Pb<sub>2</sub>Zn<sub>3</sub>S<sub>4</sub>Se (R3m) by GGA-PBEsol => energy of formation -0.5 eV/atom